Relaxed structures from a DFT study of these cases:
- an N vacancy with added 2 H near the interface of Si3N4 on the polar faces of Al0.25Ga0.75N
- an N vacancy near the interface of Si3N4 on the polar faces of Al0.25Ga0.75N

They can include metastable forms and reference structures, such as a clean host or a free molecule. Learned potentials proposed many of the starting structures, and made any amorphous part.

A periodic cell (Al20Ga55H23N145Si50, net moment 1 μB), relaxed in HSE06:
293
Lattice="11.4786 0 0 -0.4415 11.4701 0 -0.3003 -0.2072 23.7841" pbc="T T T"
H 7.315 10.304 0.019
N 10.206 1.2 0.471
N 0.047 6.633 0.532
N 9.18 4.409 0.675
N 7 1.976 0.799
N 3.838 2.714 0.83
N 0.758 3.523 0.832
N 6.098 5.026 0.765
N 2.135 8.9 0.845
N 10.572 9.681 0.829
N 4.314 11.074 0.77
N 8.315 7.371 0.921
N 5.255 8.041 0.917
N 1.645 0.415 0.954
N 3.11 5.806 0.96
N 7.482 10.416 1.006
Ga 8.752 2.496 1.24
Ga 10.149 7.857 1.336
Al 9.26 10.968 1.322
Ga 6.549 0.268 1.422
Ga 3.372 0.892 1.433
Al 0.414 1.678 1.352
Ga 5.695 3.187 1.393
Ga 10.959 4.872 1.39
Ga 7.842 5.572 1.443
Ga 1.797 7.05 1.372
Al 0.85 10.188 1.423
Ga 2.587 4.095 1.456
Al 4.772 6.269 1.456
Ga 6.998 8.628 1.549
Ga 3.912 9.327 1.5
N 8.803 2.509 3.248
N 9.236 10.932 3.239
N 0.368 1.753 3.269
N 10.975 4.843 3.301
N 10.113 7.837 3.295
N 0.875 10.072 3.329
N 6.542 0.194 3.373
N 3.506 0.949 3.38
N 5.672 3.314 3.352
N 2.585 4.053 3.402
N 7.836 5.542 3.366
N 4.838 6.328 3.376
N 1.745 7.11 3.369
N 3.914 9.314 3.426
N 6.963 8.606 3.456
Ga 1.698 0.443 3.914
Ga 10.109 1.236 3.94
Ga 7.009 2.005 3.923
Ga 9.215 4.279 3.943
Al 3.053 5.827 3.92
Ga 10.56 9.645 3.93
Ga 3.912 2.75 3.983
Ga 0.813 3.518 3.961
Al 6.096 5.049 3.97
Ga -0.02 6.603 3.988
Ga 8.343 7.335 3.982
Al 5.234 8.074 4.027
Al 2.153 8.85 3.999
Ga 7.465 10.423 3.983
Ga 4.357 11.138 4.036
N 3.013 5.84 5.847
N 1.705 0.456 5.887
N 10.108 1.217 5.893
N 6.999 1.943 5.895
N 3.901 2.742 5.923
N 0.786 3.539 5.916
N 9.268 4.286 5.891
N 6.11 5.03 5.852
N -0.014 6.55 5.936
N 8.354 7.343 5.919
N 5.223 8.123 5.913
N 2.183 8.847 5.9
N 10.551 9.648 5.879
N 7.437 10.431 5.941
N 4.381 11.121 5.985
Al 6.561 0.198 6.535
Ga 8.771 2.487 6.507
Ga 5.676 3.243 6.522
Ga 2.58 4.047 6.517
Al 10.995 4.796 6.518
Ga 7.881 5.535 6.48
Ga 4.787 6.312 6.52
Al 1.737 7.09 6.49
Ga 10.133 7.868 6.525
Al 3.916 9.356 6.53
Ga 0.848 10.141 6.547
Ga 9.226 10.907 6.55
Ga 3.464 0.956 6.558
Ga 0.396 1.732 6.553
Ga 7.011 8.617 6.55
N 6.551 0.196 8.437
N 8.763 2.484 8.448
N 10.998 4.792 8.416
N 7.817 5.494 8.403
N 1.746 7.095 8.38
N 3.952 9.319 8.42
N 3.433 0.992 8.517
N 0.426 1.7 8.524
N 5.626 3.256 8.476
N 2.617 4.007 8.479
N 4.838 6.308 8.481
N 10.143 7.917 8.463
N 7.011 8.574 8.526
N 0.869 10.193 8.518
N 9.227 10.908 8.502
Ga 9.205 4.291 9.01
Al 6.092 5 9.04
Ga -0.02 6.607 9.024
Ga 10.098 1.232 9.107
Ga 6.983 1.986 9.085
Al 3.894 2.747 9.095
Ga 0.848 3.518 9.126
Ga 3.031 5.813 9.092
Ga 8.39 7.255 9.07
Al 5.249 8.076 9.054
Ga 2.174 8.857 9.111
Ga 7.447 10.397 9.104
Ga 4.321 11.128 9.066
Al 1.73 0.457 9.165
Ga 10.584 9.702 9.196
H 7.5 6.937 10.735
N 9.18 4.317 10.937
N 6.038 4.923 10.934
N 0.009 6.663 10.948
N 5.187 8.102 10.939
N 10.068 1.316 11.047
N 3.867 2.755 10.995
N 2.966 5.849 11.039
N 4.259 11.06 11.009
N 1.697 0.485 11.086
N 7.025 1.995 11.058
N 0.805 3.519 11.121
N 2.179 8.825 11.082
N 7.414 10.477 11.058
H 8.596 8.289 11.218
N 10.628 9.847 11.218
Ga 10.955 4.897 11.506
Ga 7.762 5.527 11.533
Ga 6.45 0.2 11.597
Al 0.352 1.728 11.639
Al 8.777 2.58 11.568
Ga 5.621 3.191 11.633
Ga 4.782 6.272 11.56
Ga 10.185 7.997 11.594
Ga 6.939 8.672 11.619
Al 3.915 9.284 11.613
Ga 3.469 0.976 11.707
Al 1.689 7.087 11.682
Ga 2.591 4.068 11.777
Ga 9.139 11.048 11.753
Ga 0.975 10.164 11.873
H 0.237 1.527 13.219
H 3.72 1.129 13.293
N 6.086 0.028 13.43
N 8.928 2.967 13.372
N 10.802 5.22 13.435
N 8.106 5.815 13.399
N 5.023 6.102 13.458
N 10.007 7.842 13.485
N 6.961 8.302 13.482
N 1.396 7.174 13.553
N 4.052 8.694 13.568
N 5.555 3.134 13.733
N 2.944 4.29 13.657
N 9.014 0.026 13.808
N 1.582 9.856 13.824
H 6.53 3.38 13.932
H -0.015 4.552 13.856
Si 9.158 4.595 13.887
Si 8.402 7.448 13.976
H 4.266 9.625 13.961
Si -0.21 6.855 14.11
Si 5.474 7.614 14.056
Si 4.544 4.655 14.216
H 0.441 2.67 14.295
Si 2.38 8.366 14.324
H 9.314 11.009 14.361
Si 5.592 1.356 14.457
Si 6.95 11.21 14.491
Si 8.829 1.748 14.56
N 0.545 3.411 14.998
N 7.252 1.406 15.147
Si 2.167 3.917 15.123
Si 0.893 10.627 15.113
N 1.517 0.828 15.382
N 10.667 10.674 15.529
N 9.194 4.361 15.558
N 3.361 2.756 15.709
N 8.46 7.859 15.696
N 4.651 0.484 15.775
N 10.088 1.866 15.759
N 5.678 7.661 15.764
N 6.582 10.192 15.787
N 4.694 4.845 15.948
N -0.39 6.802 15.86
Si 10.6 3.489 16.004
N 2.798 8.062 16.015
Si -0.108 0.833 16.133
Si 3.017 1.196 16.147
H 9.034 5.146 16.173
N 1.939 5.264 16.254
Si 7.03 8.599 16.282
Si 9.8 7.595 16.74
Si 4.526 3.355 16.843
Si 4.364 7.944 16.757
N 1.276 10.043 16.75
Si 5.263 10.878 16.779
H 6.405 2.067 16.924
Si 0.483 5.764 17.001
Si 3.432 5.405 17.057
Si -0.376 10.22 17.147
Si 2.499 9.178 17.447
N 4.235 9.591 17.382
N 11.046 4.232 17.453
N 5.681 2.371 17.58
H 6.804 6.065 17.694
N 2.587 1.37 17.792
N 10.292 8.93 17.781
N -0.157 0.335 17.855
N 9.395 6.447 17.936
N 6.84 0.134 18.031
N 4.045 6.713 17.954
N 7.08 8.78 17.999
N 3.49 4.018 18.062
H 2.029 0.634 18.195
N 0.598 6.759 18.435
H 8.734 2.156 18.535
Si 7.926 6.007 18.645
Si 7.364 10.372 18.726
Si 2.671 2.743 18.8
Si 10.054 3.903 18.899
Si 5.901 1.293 19.009
N 9.643 2.223 18.98
N 8.35 4.444 19.194
Si 10.563 6.525 19.221
N 2.104 8.856 19.182
Si 10.358 0.699 19.276
N 8.973 10.685 19.35
Si 10.104 9.309 19.483
Si 6.499 8.136 19.564
Si 4.268 6.29 19.672
N 4.979 -0.051 19.81
N 1.295 3.041 19.823
Si 1.597 7.276 19.784
N 10.928 4.99 19.924
N 3.809 2.307 19.985
N 5.419 4.918 20.03
N 2.557 5.871 20.124
N 7.495 6.872 20.097
N 4.892 7.937 20.117
N 6.395 2.498 20.222
N 9.893 7.786 20.165
N 6.638 9.764 20.165
Si 7.102 4.069 20.292
N 2.138 0.328 20.358
N -0.029 9.9 20.432
Si 1.716 10.072 20.422
Si 1.12 4.668 20.465
Si 4.893 3.379 20.614
Si 4.782 9.751 20.649
Si 3.77 0.742 20.655
Si 1.127 1.609 20.904
H -0.387 10.713 20.947
N 10.988 0.943 20.996
Si 8.69 7.383 21.317
H 0.144 8.229 21.346
N 0.692 7.371 21.396
N 3.14 9.897 21.515
Si 7.261 10.099 21.764
N 8.374 0.283 22.018
N 7.349 4.331 22.031
N 0.77 4.834 22.178
N 9.544 6.037 22.21
N 8.199 8.751 22.173
N 5.532 10.155 22.25
H 7.571 0.83 22.341
N 4.068 0.944 22.332
N 4.511 3.648 22.27
Si 9.813 1.258 22.376
N 1.669 2.304 22.391
N 10.11 3.038 22.382
H 5.466 6.143 22.398
Si -0.169 6.245 22.491
Si 8.959 4.41 22.686
Si 5.766 4.753 22.795
Si 4.054 10.831 22.804
Si 3.423 2.416 22.894
Si 0.37 3.354 22.893
H 1.906 8.683 23.61
H 10.225 9.458 23.591
H 7.961 7.323 23.696
H 4.984 7.886 23.682

A periodic cell (Al20Ga55H23N145Si50, charge -1), relaxed in HSE06:
293
Lattice="11.4786 0 0 -0.4415 11.4701 0 -0.3003 -0.2072 23.7841" pbc="T T T"
H 7.302 10.303 0.017
N 10.193 1.193 0.473
N 0.032 6.625 0.534
N 9.169 4.403 0.676
N 6.986 1.97 0.791
N 3.825 2.707 0.827
N 0.745 3.515 0.833
N 6.084 5.02 0.762
N 10.554 9.671 0.831
N 4.298 11.067 0.763
N 8.299 7.365 0.917
N 5.236 8.034 0.911
N 2.111 8.892 0.852
N 1.626 0.404 0.954
N 3.089 5.801 0.955
N 7.468 10.411 1.005
Ga 8.737 2.489 1.244
Ga 10.132 7.849 1.344
Al 9.247 10.959 1.33
Ga 6.533 0.264 1.42
Ga 3.353 0.884 1.433
Al 0.399 1.671 1.359
Ga 5.681 3.181 1.394
Ga 10.947 4.866 1.399
Ga 7.828 5.566 1.445
Ga 1.776 7.042 1.387
Al 0.826 10.181 1.435
Ga 2.573 4.089 1.459
Al 4.752 6.26 1.454
Ga 6.98 8.621 1.547
Ga 3.89 9.321 1.494
N 8.784 2.502 3.246
N 9.221 10.92 3.244
N 0.348 1.747 3.272
N 5.65 3.308 3.347
N 10.955 4.841 3.31
N 10.087 7.829 3.298
N 0.841 10.064 3.34
N 6.516 0.192 3.363
N 3.48 0.943 3.377
N 2.563 4.045 3.401
N 7.814 5.535 3.363
N 4.811 6.318 3.369
N 1.713 7.101 3.378
N 6.936 8.601 3.45
N 3.882 9.31 3.415
Ga 1.673 0.434 3.927
Ga 10.089 1.228 3.947
Ga 6.987 2.001 3.926
Al 3.025 5.82 3.93
Ga 3.891 2.744 3.988
Ga 0.791 3.512 3.971
Ga 9.193 4.274 3.953
Al 6.074 5.044 3.971
Ga -0.056 6.603 4.021
Ga 8.318 7.33 3.991
Al 5.202 8.068 4.016
Al 2.124 8.843 4.006
Ga 10.531 9.624 3.965
Ga 7.442 10.422 3.978
Ga 4.333 11.132 4.034
N 6.084 5.027 5.846
N 2.976 5.833 5.849
N 1.676 0.441 5.895
N 10.087 1.206 5.893
N 6.975 1.944 5.888
N 3.877 2.736 5.923
N 0.761 3.533 5.92
N 9.244 4.282 5.893
N 8.309 7.341 5.917
N 5.172 8.117 5.887
N 2.147 8.841 5.9
N 10.511 9.61 5.92
N 7.411 10.441 5.92
N -0.065 6.559 5.971
N 4.354 11.117 5.977
Al 6.535 0.199 6.531
Ga 8.75 2.481 6.511
Ga 5.654 3.243 6.529
Ga 2.556 4.041 6.529
Al 10.969 4.792 6.537
Ga 7.855 5.537 6.501
Ga 4.758 6.308 6.516
Al 1.7 7.086 6.505
Ga 6.959 8.626 6.523
Al 3.879 9.353 6.527
Ga 3.438 0.949 6.566
Ga 0.372 1.724 6.566
Ga 10.047 7.844 6.635
Ga 0.81 10.125 6.57
Ga 9.197 10.897 6.563
N 6.519 0.211 8.424
N 8.75 2.468 8.442
N 10.988 4.78 8.424
N 7.798 5.481 8.404
N 1.71 7.091 8.386
N 6.903 8.629 8.441
N 3.897 9.326 8.41
N 3.407 0.987 8.52
N 0.408 1.688 8.529
N 5.609 3.255 8.476
N 2.602 3.998 8.483
N 4.813 6.303 8.466
N 0.822 10.17 8.536
N 9.203 10.893 8.507
N 9.993 7.859 8.605
Ga 9.192 4.28 9.02
Al 6.085 5.001 9.043
Al 5.196 8.085 9.032
Ga 10.08 1.214 9.117
Ga 6.971 1.986 9.09
Al 3.884 2.743 9.103
Ga 0.834 3.506 9.14
Ga 3.012 5.809 9.099
Ga -0.057 6.597 9.067
Ga 2.143 8.847 9.13
Ga 7.407 10.399 9.089
Ga 4.301 11.125 9.066
Al 1.706 0.44 9.175
Ga 10.533 9.661 9.239
Ga 8.126 7.268 9.265
N 9.226 4.247 10.93
N 6.116 4.952 10.927
N 5.175 8.093 10.91
N 3.904 2.758 11
N 3.022 5.826 11.041
N 0.142 6.621 10.964
H 9.277 6.7 11.04
N 7.399 10.459 11.036
N 4.263 11.059 11.006
N 1.714 0.478 11.095
N 10.077 1.274 11.055
N 7.035 1.982 11.058
N 0.831 3.492 11.13
N 2.203 8.818 11.096
H 8.692 8.434 11.165
N 10.657 9.815 11.246
Ga 7.896 5.68 11.421
Ga 10.977 4.885 11.499
Ga 4.836 6.264 11.539
Ga 7.029 8.545 11.455
Ga 6.462 0.179 11.59
Al 0.356 1.708 11.646
Al 8.792 2.556 11.568
Ga 5.671 3.223 11.622
Al 3.943 9.281 11.608
Ga 3.489 0.981 11.704
Al 1.763 7.064 11.7
Ga 10.258 7.929 11.659
Ga 9.133 10.995 11.733
Ga 2.614 4.056 11.773
Ga 0.995 10.152 11.876
H 0.245 1.517 13.229
H 3.746 1.139 13.296
N 6.092 0.026 13.428
N 8.944 2.95 13.373
N 10.823 5.21 13.435
N 8.126 5.813 13.382
N 5.035 6.103 13.449
N 7.01 8.279 13.393
N 1.441 7.155 13.572
N 10.065 7.852 13.55
N 4.084 8.696 13.561
N 5.575 3.14 13.735
N 2.96 4.282 13.66
N 9.019 0.015 13.808
H 0.002 4.534 13.844
N 1.612 9.847 13.832
H 6.549 3.389 13.936
Si 9.163 4.589 13.863
H 4.301 9.628 13.947
Si 8.439 7.434 13.956
Si 5.524 7.617 14.01
Si -0.171 6.837 14.126
Si 4.563 4.659 14.206
H 0.457 2.66 14.295
Si 2.415 8.36 14.32
Si 5.605 1.358 14.444
H 9.317 10.99 14.351
Si 6.959 11.203 14.48
Si 8.84 1.735 14.556
N 0.564 3.394 15.006
N 7.261 1.398 15.148
Si 2.184 3.909 15.121
Si 0.913 10.613 15.115
N 1.534 0.815 15.387
N 9.208 4.353 15.544
N 10.687 10.663 15.533
N 3.376 2.748 15.712
N 5.705 7.664 15.733
N 8.474 7.852 15.691
N 4.665 0.478 15.775
N 10.099 1.854 15.763
N 6.6 10.186 15.783
N 4.708 4.841 15.945
N -0.366 6.78 15.877
Si 10.608 3.481 15.995
N 2.823 8.051 16.016
Si -0.094 0.824 16.129
Si 3.033 1.187 16.146
H 9.048 5.144 16.15
N 1.952 5.249 16.263
Si 7.05 8.592 16.273
Si 9.815 7.583 16.73
Si 4.394 7.936 16.736
Si 4.542 3.351 16.837
N 1.296 10.031 16.758
Si 5.279 10.871 16.768
H 6.414 2.055 16.915
Si 0.496 5.745 17.01
Si 3.45 5.401 17.052
Si -0.357 10.209 17.148
Si 2.524 9.163 17.442
N 4.259 9.58 17.38
N 11.051 4.217 17.454
N 5.698 2.366 17.577
H 6.811 6.058 17.688
N 2.599 1.364 17.793
N 10.308 8.918 17.779
N -0.143 0.324 17.858
N 9.403 6.442 17.936
N 4.072 6.708 17.947
N 6.853 0.127 18.029
N 7.09 8.772 17.996
N 3.509 4.014 18.064
H 2.029 0.633 18.188
N 0.607 6.742 18.447
H 8.758 2.139 18.487
Si 7.934 6 18.639
Si 7.373 10.363 18.722
Si 2.68 2.741 18.794
Si 10.057 3.892 18.894
Si 5.914 1.286 19.002
N 9.643 2.21 18.979
N 8.353 4.436 19.191
Si 10.567 6.515 19.221
N 2.117 8.844 19.182
Si 10.365 0.689 19.271
N 8.981 10.673 19.349
Si 10.113 9.298 19.476
Si 6.504 8.13 19.557
Si 4.277 6.285 19.666
N 4.984 -0.055 19.806
N 1.301 3.036 19.819
Si 1.605 7.267 19.788
N 10.927 4.977 19.926
N 3.808 2.304 19.988
N 5.425 4.912 20.031
N 2.567 5.866 20.126
N 7.499 6.865 20.092
N 4.899 7.931 20.116
N 6.397 2.492 20.221
N 9.899 7.777 20.166
N 6.642 9.758 20.162
Si 7.104 4.064 20.289
N 2.141 0.321 20.357
N -0.022 9.891 20.428
Si 1.723 10.065 20.415
Si 1.121 4.661 20.463
Si 3.774 0.738 20.649
Si 4.896 3.372 20.612
Si 4.787 9.746 20.643
Si 1.129 1.603 20.899
H -0.38 10.702 20.945
N 10.99 0.937 20.994
Si 8.692 7.375 21.313
H 0.149 8.22 21.35
N 0.696 7.362 21.404
N 3.144 9.891 21.51
Si 7.262 10.091 21.761
N 8.375 0.274 22.016
N 7.346 4.325 22.03
N 0.767 4.826 22.178
N 9.542 6.028 22.209
N 8.197 8.741 22.17
N 5.532 10.152 22.246
H 7.571 0.82 22.341
N 4.067 0.939 22.328
N 4.508 3.642 22.268
Si 9.812 1.25 22.377
N 1.665 2.297 22.39
N 10.105 3.03 22.382
H 5.461 6.136 22.394
Si -0.171 6.237 22.495
Si 8.955 4.403 22.688
Si 5.761 4.747 22.793
Si 4.051 10.826 22.799
Si 3.419 2.41 22.891
Si 0.365 3.346 22.894
H 1.871 8.67 23.616
H 10.206 9.447 23.594
H 7.949 7.319 23.692
H 4.966 7.877 23.677

A periodic cell (Al20Ga55H23N145Si50, charge -2, net moment 1 μB), relaxed in HSE06:
293
Lattice="11.4786 0 0 -0.4415 11.4701 0 -0.3003 -0.2072 23.7841" pbc="T T T"
H 7.331 10.359 0.053
N 0.015 6.618 0.536
N 9.149 4.396 0.689
N 10.072 1.22 0.754
N 6.941 1.981 0.84
N 3.795 2.708 0.819
N 0.732 3.495 0.831
N 6.06 5.021 0.767
N 4.273 11.068 0.767
N 8.273 7.366 0.924
N 5.205 8.034 0.922
N 2.075 8.897 0.87
N 10.508 9.691 0.881
N 1.59 0.413 1.01
N 3.064 5.799 0.977
N 7.435 10.412 1.054
Ga 8.7 2.468 1.31
Ga 10.108 7.854 1.343
Ga 6.504 0.27 1.443
Ga 3.322 0.89 1.438
Al 0.326 1.66 1.397
Ga 5.642 3.187 1.408
Ga 10.928 4.843 1.394
Ga 7.813 5.561 1.443
Ga 1.748 7.041 1.393
Al 9.202 10.985 1.432
Ga 2.536 4.078 1.454
Al 4.73 6.259 1.459
Ga 3.861 9.326 1.5
Al 0.785 10.187 1.46
Ga 6.953 8.623 1.554
N 0.327 1.75 3.323
N 8.734 2.517 3.325
N 10.932 4.836 3.317
N 10.066 7.824 3.309
N 9.187 10.901 3.333
N 6.489 0.191 3.393
N 3.46 0.945 3.39
N 5.615 3.316 3.367
N 2.538 4.045 3.407
N 7.79 5.539 3.37
N 4.789 6.319 3.378
N 1.69 7.1 3.39
N 3.857 9.311 3.426
N 0.814 10.06 3.368
N 6.909 8.598 3.463
Ga 1.65 0.437 3.933
Al 3.003 5.817 3.925
Ga 10.057 1.234 3.967
Ga 6.951 2.006 3.951
Ga 3.862 2.746 3.997
Ga 0.769 3.512 3.985
Ga 9.168 4.282 3.973
Al 6.053 5.047 3.978
Ga -0.08 6.596 4.022
Ga 8.295 7.33 3.994
Al 5.178 8.068 4.021
Al 2.101 8.842 4.015
Ga 10.507 9.613 3.993
Ga 7.409 10.416 4.008
Ga 4.307 11.133 4.045
N 1.66 0.439 5.911
N 10.068 1.208 5.923
N 6.948 1.944 5.917
N 3.856 2.736 5.936
N 0.744 3.536 5.939
N 9.228 4.291 5.917
N 6.068 5.029 5.857
N 2.96 5.832 5.853
N 8.292 7.343 5.926
N 5.154 8.117 5.896
N 2.131 8.839 5.912
N 10.497 9.604 5.948
N -0.082 6.558 5.98
N 7.386 10.439 5.95
N 4.333 11.116 5.992
Al 6.512 0.199 6.546
Ga 8.73 2.484 6.518
Ga 5.632 3.245 6.538
Ga 2.538 4.042 6.535
Al 10.954 4.794 6.548
Ga 7.838 5.542 6.51
Ga 4.74 6.308 6.518
Al 1.683 7.084 6.506
Ga 6.941 8.623 6.531
Al 3.862 9.352 6.533
Ga 3.419 0.949 6.574
Ga 0.355 1.724 6.572
Ga 10.031 7.84 6.645
Ga 0.796 10.124 6.58
Ga 9.18 10.897 6.572
N 6.505 0.209 8.439
N 10.978 4.781 8.435
N 7.786 5.485 8.415
N 1.699 7.089 8.389
N 6.893 8.626 8.45
N 3.888 9.325 8.416
N 3.397 0.986 8.531
N 0.399 1.688 8.54
N 8.737 2.471 8.453
N 5.596 3.257 8.486
N 2.592 3.998 8.492
N 4.802 6.303 8.47
N 0.813 10.169 8.547
N 9.192 10.891 8.519
N 9.981 7.856 8.617
Ga 9.181 4.282 9.022
Al 6.075 5.002 9.048
Al 5.186 8.084 9.034
Ga 10.069 1.214 9.119
Ga 6.959 1.987 9.092
Al 3.874 2.743 9.109
Ga 0.826 3.505 9.144
Ga 3.003 5.809 9.1
Ga -0.066 6.596 9.071
Ga 2.134 8.844 9.13
Ga 7.397 10.397 9.093
Ga 4.289 11.124 9.073
Al 1.696 0.44 9.182
Ga 10.524 9.661 9.245
Ga 8.117 7.27 9.272
N 9.222 4.249 10.931
N 6.114 4.952 10.93
N 5.174 8.092 10.911
N 3.9 2.756 11.004
N 3.02 5.825 11.041
N 0.139 6.621 10.967
N 7.397 10.455 11.04
N 4.258 11.057 11.013
N 1.71 0.478 11.101
N 10.072 1.274 11.056
N 7.03 1.979 11.058
N 0.828 3.493 11.135
H 9.268 6.697 11.056
H 8.701 8.436 11.141
N 2.204 8.813 11.093
N 10.658 9.817 11.252
Ga 7.894 5.679 11.432
Ga 7.033 8.539 11.45
Ga 10.974 4.885 11.499
Ga 4.834 6.266 11.538
Ga 6.46 0.175 11.59
Al 0.351 1.709 11.646
Al 8.787 2.557 11.561
Ga 5.668 3.221 11.621
Al 3.942 9.277 11.611
Ga 3.485 0.979 11.711
Al 1.762 7.062 11.698
Ga 10.257 7.93 11.66
Ga 9.13 10.995 11.736
Ga 2.614 4.057 11.775
Ga 1 10.148 11.873
H 0.234 1.528 13.228
H 3.741 1.133 13.297
N 6.103 0.028 13.428
N 8.938 2.954 13.361
N 10.828 5.206 13.434
N 8.13 5.811 13.392
N 5.05 6.107 13.443
N 7.026 8.279 13.387
N 10.075 7.847 13.549
N 1.452 7.146 13.57
N 4.102 8.69 13.557
N 5.593 3.139 13.729
N 2.979 4.289 13.654
N 9.029 0.009 13.793
H 0.01 4.532 13.839
N 1.65 9.835 13.808
H 6.569 3.388 13.918
Si 9.169 4.586 13.865
H 4.311 9.622 13.946
Si 8.45 7.433 13.96
Si 5.542 7.618 14.008
Si -0.161 6.833 14.125
Si 4.583 4.662 14.198
H 0.488 2.671 14.282
Si 2.436 8.346 14.315
H 9.335 10.988 14.331
Si 5.628 1.361 14.449
Si 8.857 1.733 14.537
Si 6.973 11.2 14.477
N 0.593 3.399 14.999
N 7.284 1.396 15.142
Si 2.21 3.916 15.12
Si 0.953 10.605 15.086
N 1.575 0.81 15.34
N 9.223 4.342 15.543
N 10.723 10.65 15.466
N 10.134 1.853 15.709
N 3.41 2.756 15.699
N 5.723 7.668 15.728
N 8.488 7.851 15.691
N 4.69 0.484 15.771
N 6.618 10.187 15.781
N 4.739 4.851 15.93
N -0.348 6.778 15.872
Si 10.634 3.477 15.985
N 2.843 8.042 16.009
Si -0.064 0.814 16.063
Si 3.057 1.194 16.126
H 9.072 5.135 16.15
N 1.981 5.253 16.263
Si 7.067 8.594 16.279
Si 9.833 7.58 16.728
Si 4.413 7.942 16.736
N 1.314 10.024 16.729
Si 4.582 3.36 16.823
Si 5.299 10.877 16.773
H 6.454 2.055 16.916
Si 3.483 5.409 17.046
Si 0.519 5.746 17.008
Si -0.347 10.207 17.098
N 11.074 4.228 17.436
Si 2.535 9.162 17.435
N 4.268 9.586 17.366
N 5.735 2.377 17.568
H 6.832 6.06 17.679
N -0.126 0.328 17.766
N 2.609 1.38 17.761
N 10.33 8.921 17.755
N 9.421 6.441 17.933
N 4.101 6.713 17.945
N 6.857 0.13 18.028
N 3.559 4.023 18.048
N 7.096 8.777 17.997
H 2.046 0.65 18.169
H 8.736 2.178 18.34
N 0.624 6.744 18.442
Si 7.948 6.006 18.637
Si 7.39 10.373 18.725
N 9.624 2.226 18.828
Si 2.736 2.748 18.771
Si 10.061 3.898 18.865
Si 5.916 1.298 19.011
Si 10.381 0.73 19.162
N 8.368 4.449 19.197
Si 10.585 6.514 19.224
N 2.135 8.844 19.173
N 9.007 10.692 19.285
Si 10.132 9.315 19.459
Si 6.529 8.137 19.564
Si 4.299 6.29 19.669
N 5.022 -0.074 19.815
N 1.389 3.071 19.795
Si 1.62 7.27 19.787
N 3.899 2.269 19.921
N 10.949 4.965 19.909
N 5.442 4.912 20.033
N 2.591 5.879 20.127
N 7.516 6.865 20.087
N 4.922 7.936 20.118
N 6.435 2.494 20.229
N 9.911 7.788 20.156
N 6.682 9.757 20.176
N 2.186 0.324 20.314
Si 7.126 4.069 20.299
N -0.006 9.908 20.412
Si 1.738 10.072 20.402
Si 1.148 4.661 20.467
Si 3.807 0.723 20.642
Si 4.925 3.365 20.611
Si 4.814 9.744 20.655
N 11.034 1.008 20.763
Si 1.15 1.611 20.819
H -0.353 10.775 20.849
Si 8.711 7.359 21.315
N 0.699 7.347 21.398
H 0.149 8.204 21.353
N 3.157 9.888 21.507
Si 7.295 10.077 21.791
N 7.342 4.328 22.041
N 8.459 0.209 22.063
N 0.769 4.796 22.179
N 9.55 6 22.197
N 8.199 8.701 22.19
H 7.674 0.828 22.276
N 4.08 0.939 22.322
N 1.671 2.279 22.345
N 4.499 3.635 22.256
N 5.547 10.145 22.259
Si 9.988 1.126 22.417
N 10.105 2.987 22.4
H 5.448 6.131 22.398
Si -0.171 6.209 22.493
Si 8.959 4.359 22.697
Si 5.753 4.741 22.795
Si 4.059 10.824 22.801
Si 3.4 2.401 22.879
Si 0.343 3.291 22.881
H 1.83 8.683 23.634
H 10.15 9.512 23.643
H 7.927 7.332 23.698
H 4.94 7.878 23.687
